Calculated properties

[DFT-PBEsol] GeSi7 [R3], +2.4% biaxial strain in the (0001) plane, other dimensions held (remark: doubtful): energy relative to the unstrained cell = 13.35 meV/atom
[MACE-MPA-0 (machine-learned potential)] PbSi₂Ge₃ [No. 8], +2.25% biaxial strain in the (100) plane, other dimensions held: energy relative to the unstrained cell = 8.482 meV/atom, mean in-plane stress, positive in tension = 2.269 GPa
[PET-OMat-S (machine-learned potential)] TiZrN2 [P-6m2], +1% biaxial strain in the (10-10) plane: energy relative to the unstrained cell = 3.626 meV/atom, mean in-plane stress, positive in tension = 5.263 GPa
[PET-MAD-S 1.6 (machine-learned potential)] lithium zinc phosphide [No. 216], +1.5% uniaxial strain along [110]: energy relative to the unstrained cell = 1.516 meV/atom, uniaxial stress, positive in tension = 1.999 GPa
[rigid-ion Morse (force field)] Ba₃TiO₅ [No. 140], -1% biaxial strain in the (110) plane: energy relative to the unstrained cell = 1.312 meV/atom, mean in-plane stress, positive in tension = -1.193 GPa
[revPBE+D3(BJ)] Al2SeS [P-6m2], +1.5% biaxial strain in the (0001) plane: energy relative to the unstrained cell = 3.996 meV/atom, mean in-plane stress, positive in tension = 1.906 GPa
[rigid-ion Morse (force field)] BaTiO3 [Amm2], -0.75% uniaxial strain along [001] (remark: doubtful): energy relative to the unstrained cell = 0.531 meV/atom, uniaxial stress, positive in tension = -1.767 GPa
[SevenNet-l3i5+D3(BJ) (machine-learned potential)] PbSiP₂ [No. 156], +1.6% biaxial strain in the (0001) plane, other dimensions held: energy relative to the unstrained cell = 3.589 meV/atom, mean in-plane stress, positive in tension = 1.419 GPa
[DFT-PBEsol] SiSn [No. 160], -1.5% biaxial strain in the (0001) plane (remark: doubtful): energy relative to the unstrained cell = 4.536 meV/atom
[DFT-r2SCAN] ZrCoBi [No. 216], -1% uniaxial strain along [001]: energy relative to the unstrained cell = 1.527 meV/atom, uniaxial stress, positive in tension = -2.423 GPa
[EAM (force field)] W3MoFe8 [P3m1], +1% biaxial strain in the (10-10) plane: energy relative to the unstrained cell = 3.172 meV/atom, mean in-plane stress, positive in tension = 3.915 GPa
[rigid-ion Morse (force field)] Mg₂Zn₃O₅ [No. 160], -2% uniaxial strain along [0001]: energy relative to the unstrained cell = 2.404 meV/atom, uniaxial stress, positive in tension = -3.167 GPa